Calculated properties

At the r2SCAN+rVV10 level, an isolated Ni atom on 2×1-reconstructed Si(100) with each dimer atom capped by one H (remark: this method missed its lab check on barriers; the search for paths was incomplete; the adatom is metastable, as it's lower once it enters or rearranges the surface; it lies within the top layers, so is no ordinary adatom) shows a minimum activation energy for surface diffusion by hopping of 1.608 eV and a hopping diffusion barrier along the second easiest direction of 1.639 eV.
At the r2SCAN+rVV10 level, a Cl atom (bonded to Hf, and to Si of the surface) of intact adsorbed HfCl4 on bare (010) surface of NiSi (space group Pnma, b < a and b < c) (coverage 0.89 per nm²) (remark: the thin slab distorts; the surface is metastable, as it has a lower form) shows a length of the Cl–Hf bond of 2.61 Å, a Cl–Si bond length to the surface of 2.25 Å and a height h above the top non-H atom of the adsorbate-free slab of 2.0 Å.
At the r2SCAN+rVV10 level, the reaction O-H* + MoOF4 → O-MoOF3* + HF on amorphous Ta2O5 with 4.7 OH per nm² (1.27 nm² cell) (remark: this method missed its lab check on barriers; a lower path may exist; a proton moves first, over the path's highest saddle; includes a surface proton's move; one patch of a glass that a learned potential made; the slab has a lower form) shows an activation energy from the adsorbed state of 0.42 eV.
At the rev-vdW-DF2 with HSE06 band edges level, Ce on Mg's site in MgO (Fm-3m) (with the pure elements as reservoirs) (remark: an unsure finite-size correction; not checked against measurements) shows a formation energy with the Fermi level at midgap of 1.75 eV and a favoured charge state with the Fermi energy at the middle of the band gap of 2 e.
According to r2SCAN with half a core hole, an O atom (neighbours Zn at 1.92 Å (which has 4 O), Zn at 2.00 Å (4 O), Zn at 2.01 Å (4 O), Zn at 2.05 Å (4 O); 2.42 Å from the defect) at an O vacancy (charge +2; the missing O was bonded to 1 Ga and 3 Zn; nearest metals Zn at 2.2 Å, Zn at 2.4 Å, Ga at 2.4 Å, Zn at 2.6 Å and Ga at 3.1 Å) in a-InGaZnO (In:Ga:Zn = 1:1:4) (1 eV broadening, energy scale calibrated to ZnO's measured peak) (remark: such values missed their lab check; a learned potential made the glass) has an O K-edge onset energy (σ = 0.25 Mb) of 532.11 eV, an absorption-weighted mean photon energy ⟨E⟩ at the O K edge from 528 to 548 eV of 538.75 eV, an energy position of peak 1 of 5 in the O K-edge X-ray absorption near-edge structure of 534.8 eV, an E$_{peak}$ (O K-edge XAS, 2nd of 5 peaks) of 536.4 eV, an energy of the 3rd of 5 absorption maxima at the oxygen K edge of 538.6 eV and a location of the 4th of 5 maxima in the O K-edge absorption cross-section of 542.2 eV.
According to r2SCAN+rVV10, antipolar HfO$_2$ (orthorhombic, Pbca, No. 61) with site occupancies of 3.12% Ta (cation) and 1.56% N (anion) (stress-free, one quasi-random Hf31TaO63N cell) has an O effective coordination number of 3.4 and a mean bond distance of O to its bonded neighbours of 2.131 Å.
At the transition-state theory on CCSD(T)//PBE0-D3(BJ) level, the gas-phase reaction SnMe4 + H2O → SnMe3(OH) + CH4 (remark: not checked against measurements; the barrier from the reactants' complex may be much higher) shows a log10 of the reaction frequency per molecule (s⁻¹) in 100 Pa of co-reactant at 200 °C of -13.3, a log10 of the reaction frequency per molecule (s⁻¹) in 100 Pa of co-reactant at 300 °C of -10.3 and a log10 of the reaction frequency per molecule (s⁻¹) in 100 Pa of co-reactant at 400 °C of -8.2.
At the rev-vdW-DF2 level, an ordered monolayer of the thiol C8H18S (R-SH → RS* + H*, R = octyl, H* on a surface anion) on adsorbate-free anatase TiO$_2$(101) (2.58 molecules per nm², 1 per cell) (remark: not checked against measurements; protons moved, so the layer isn't quite the equation's product) shows a reaction energy per molecule relative to the uncoated surface and gas-phase molecules (negative = favorable) of -1.38 eV and a reaction energy per unit area relative to the uncoated surface and gas-phase molecules (negative = favorable) of -3.6 eV/nm².
According to r2SCAN, an O atom (bonded to 1 In and 2 Ga; 1.73 Å from the defect) at interstitial H (charge +1; as a hydroxyl; nearest metals Ga at 2.4 Å, Zn at 2.6 Å, Ga at 2.6 Å, In at 2.7 Å and In at 2.7 Å) in a-InGaZnO$_4$ model prepared by cooling at 270 K/ps (remark: such values missed their lab check; a learned potential made the glass) has a C_Q(¹⁷O) of 3.89 MHz and an electric field gradient asymmetry parameter of 0.17.
At the transition-state theory on optB88-vdW//r2SCAN+rVV10 level, HfCl4 adsorbed on a full inhibitor layer of butylphosphonic acid (bound by BuPO3H2 + OH* → PC4H10O3* + H2O; 3.3 per nm²), less one molecule per cell, on amorphous HfO$_2$ with 6.7 OH per 100 Å² of surface (1.19 nm² cell, gas at 10 Pa) (remark: not checked against measurements; one patch of a glass that a learned potential made; with estimated vibrations) shows a log10 of the equilibrium fractional coverage by the intact molecule at 250 °C, ignoring reactions of 0.0.
At the r2SCAN+rVV10//rev-vdW-DF2 level, CH$_2$NCH(a) → CHNCH(a) + H(a) on the Si-terminated (112) face of the tetragonal polymorph of MoSi$_2$ (remark: the same calculation in rev-vdW-DF2 missed its lab check; the surface itself rearranges; the barrier may be too low, as DFT didn't follow the whole path) shows an activation energy from the adsorbed reactant of 1.36 eV.
According to transition-state theory on HSE06-D3(BJ)//r2SCAN+rVV10, the reaction [C5HF6O2]* + RuO4 → [C5HF6O2]O2RuO2* at a full inhibitor layer of hexafluoroacetylacetone (enol) (bound by Hhfac + NH2* → C5HO2F6* + NH3; 1.7 per nm²) on amorphous Si$_3$N$_4$ with 4.3×10¹⁴ cm⁻² NH$_2$ and 4.3×10¹⁴ cm⁻² NH (1.16 nm² cell, gas at 10 Pa) (remark: not checked against measurements; its edge-sharing tetrahedra may be unusually reactive; one patch of a glass that a learned potential made; the slab has a lower form; with estimated vibrations) has an Arrhenius activation energy of the reaction from the adsorbed state at 250 °C of 0.41 eV, a log10(k/s⁻¹) from the adsorbed state at 250 °C of 7.9 and a base-10 logarithm of the per-site forward rate in s⁻¹ at 250 °C, assuming no reverse reaction of -0.8.
According to TASK on r2SCAN geometries, heavily doped β-Ga$_2$O$_3$ (C2/m) in which Ce occupies 2.5% of the Ga positions (N_Ce = 9.5×10²⁰ cm⁻³) (periodic array of neutral dopants, site beside 6 O, at the undoped r2SCAN lattice, no spin-orbit coupling) (remark: not checked against measurements; one dopant per cell can't show mixed charge states; dopant states pin the Fermi level, so the carrier count is an estimate) has a free-electron count per dopant of 0.26.
According to r2SCAN+rVV10, DB_In (back bonds to 2 As + 1 O) near the HfO$_2$/InAs interface on the In-terminated (001) face of InAs (0.3 Å into the InAs from interface 1, the upper cation-terminated (001) face of InAs against HfO2, total charge 0, reaction: In• + HF → In-F + H) (remark: one path at one site in one model; the released atom ends up bonded, not free; not checked against measurements) has a forward activation energy of 0.41 eV, an E$_{TS}$ − E$_{FS}$ of 0.79 eV and a reaction energy, ΔE of -0.38 eV.
According to PBE0-D3(BJ)//ωB97X-D3(BJ), the FeCl + Cl channel of gas-phase FeCl$_2$ dissociation (remark: not checked against measurements; a ground state's spin is unsure) has a BDE at 0 K of 4.64 eV.
According to HSE06-D3(BJ)//r2SCAN+rVV10, the reaction PH3(g) → PH2* + H* (dissociative adsorption) at the two atoms of one dimer (bare Ge and bare Ge) on clean Ge$_{0.875}$Sn$_{0.125}$(001)-(2×1) strained to Ge (−1.9%) (2.56 nm² cell) (remark: r2SCAN+rVV10 missed its lab check on barriers; one random arrangement of the alloy) has an activation barrier relative to the adsorbed state of 0.99 eV, an E$_{TS}$ relative to separated reactants of -0.12 eV and an energy barrier of the reverse step of 1.44 eV.
At the HSE06-D3(BJ)//r2SCAN+rVV10 level, the reaction Cr(hfac)3* + 3 H* (on O) → Cr vacancy holding 3 H + Cr(hfac)3(g) at a top Cr atom (originally bonded to 5 O) on clean Cr$_2$O$_3$(01$\bar{1}$2) (1.32 nm² cell) (remark: not checked against measurements; a state may be metastable; crowded by its periodic images) shows a desorption energy (E$_{des}$) of the etch product of 4.17 eV.
According to HSE06, GaN (wurtzite), Be content 12.5% and Si content 12.5% of cation sites (stress-free, one quasi-random Ga36Be6Si6N48 cell) (remark: not checked against measurements) has a lattice parameter a of 3.110 Å and a c-axis lattice parameter of 5.059 Å.
At the r2SCAN level, an O atom (bonded to 3 In; 2.95 Å from the defect) at an O vacancy (charge +2; the missing O was bonded to 2 In and 1 Ga; nearest metals In at 2.1 Å, Ga at 2.4 Å, In at 2.8 Å, In at 3.1 Å and In at 3.5 Å) in amorphous indium gallium oxide with an atomic In:Ga ratio of 3:1 (remark: such values missed their lab check; a learned potential made the glass; includes a lasting rearrangement of the glass) shows a C_Q(¹⁷O) of 6.13 MHz and an electric field gradient asymmetry parameter of 0.30.
At the scalar-relativistic r2SCAN level, a free pair of neutral silicon and phosphorus atoms (lowest electronic state found, the interaction energy over the bare nuclei's repulsion) (remark: not checked against measurements) shows a screening function χ at an internuclear separation of 0.9 Å of 0.0248, a screening function χ at an internuclear separation of 1 Å of 0.0187, a screening function χ at an internuclear separation of 1.1 Å of 0.0138, a screening function χ at an internuclear separation of 1.2 Å of 0.00965, a screening function χ at an internuclear separation of 1.3 Å of 0.00621 and a screening function χ at an internuclear separation of 1.4 Å of 0.00346.
According to B2GP-PLYP-D3(BJ)//ωB97X-D3(BJ), the gas-phase ion-pair formation e⁻ + SH(OMe) → SH⁻ + OCH3⁺ (rearranged) + e⁻ (remark: not checked against measurements) has a thermodynamic energy threshold E$_{thr}$ at 0 K of 7.45 eV.
At the PBEsol level, the Σ21 (541)[-111] symmetric tilt grain boundary in bcc Ta (remark: not checked against measurements; may depend on the cell's size) shows a W$_{sep}$ of 4.38 J/m^2.
According to rev-vdW-DF2, adsorbed SiFI3 on the Si-terminated (011) surface of MnP-type RhSi (axis convention b < a < c) (remark: some starts fell apart, so it may be short-lived) has a vibrational zero-point energy change accompanying adsorption of 0.01 eV, a net adsorbate charge (Bader partitioning of the electron density) of 0.06 e, an adsorption-induced work function change at a coverage of one adsorbate per 1.58 nm² of -0.19 eV and a highest harmonic vibrational frequency of the adsorbate of 847 1/cm.
According to optB88-vdW//rev-vdW-DF2, the decomposition of chemisorbed or physisorbed Al(CH$_3$)ClI to surface-bound Al(CH$_3$)I and Cl on Al/Sc-terminated Al$_3$Sc(111) (remark: the same calculation in rev-vdW-DF2 missed its lab check) has an activation energy from the adsorbed reactant of 0.30 eV and an E$_{TS}$ − E(gas-phase reactant) of -1.80 eV.
According to LDA, Al/V co-substituted HfO$_2$ (monoclinic, P21/c) with cation fractions of 6.25% and 6.25%, respectively (stress-free, one quasi-random Hf28Al2V2O64 cell) (remark: not checked against measurements) has a shortest pseudocubic lattice parameter of 5.006 Å, an intermediate pseudocubic lattice constant of 5.078 Å and a longest pseudocubic lattice parameter of 5.205 Å.
At the r2SCAN+rVV10 level, monoclinic (P21/c) HfO2 with Lu on 6.25% of the cation sites and Nb on 6.25% of the cation sites (stress-free, one quasi-random Hf28Lu2Nb2O64 cell) shows a monoclinic angle of 99.2 degrees and a crystal volume per cation-sublattice site of 34.30 Å3.
At the harmonic transition-state theory on rev-vdW-DF2 level, the reaction Si2H6* + Br* → SiH3SiH2* + HBr* on Si-terminated ZrSi2(021) (axes c < a < b) (remark: this method missed its lab check on barriers; probably too high; only an estimate, as no saddle converged) shows a log10 of the reverse rate constant in s⁻¹ at 300 °C, per site at unit coverages of 11.0.
At the PBEsol level, polar orthorhombic (Pca21) ZrO$_2$ with Ba on 6.25% of the cation sites and compensating vacancies on 3.12% of the O sites ((001) film at +2% biaxial strain, one quasi-random Zr30Ba2O62 cell) (remark: not checked against measurements) shows an average clamped static dielectric constant of 33.3, a low-frequency dielectric constant along the growth direction at constant strain of 37.4, a direction-averaged optical permittivity of 5.40, an ε$_{11}$^S (static, a = long axis) of 28.9, a clamped static relative permittivity along b of 33.8 and an ε$_{33}$^S (static, polar axis c) of 37.4.
According to optB88-vdW//rev-vdW-DF2, the reaction CH3O* → CH3* + O* on Cu(111) (remark: the same calculation in rev-vdW-DF2 missed its lab check) has an activation energy from the adsorbed reactant of 1.79 eV.
According to harmonic transition-state theory on optB88-vdW//rev-vdW-DF2, loss of one H atom from adsorbed CH$_3$C(CH$_3$)N to the surface, forming CH$_3$C(CH$_2$)N* and H*, on Si-terminated NiSi$_2$(111) (remark: the same calculation in rev-vdW-DF2 missed its lab check on barriers) has a log₁₀ of the forward rate constant k$_f$ (s⁻¹) at 200 °C of 0.9, a log₁₀ of the forward rate constant k$_f$ (s⁻¹) at 300 °C of 2.8, a log₁₀ of the forward rate constant k$_f$ (s⁻¹) at 400 °C of 4.1 and a log10 of the reverse rate constant in s⁻¹ at 300 °C, per site at unit coverages of 3.9.
According to r2SCAN+rVV10, the band of the antisymmetric deformation of CH3 bonded to Si (6 modes per cell) at the reacting site after the step O-H* + SiMe3(NMe2) → O-SiMe3* + HNMe2 on (2×1)-reconstructed Ge(100) surface with each dimer capped by one OH and one H and all OH on the same side of the row (1.3 nm² cell) (remark: not checked against measurements; this method's intensities are noisy on Si and Ge, and weak ones by twofold or more; the product may have lower forms) has an integrated IR absorption intensity per cell, polarised along the surface normal of 3.6 km/mol.
According to BEEF-vdW on rescaled rev-vdW-DF2 geometries, C diffusion into the stepped Ir(211) surface (1.4 C atoms/nm², from its most stable site on the surface to that up to 2.15 Å deep) has an overall energy barrier without zero-point correction of 1.12 eV.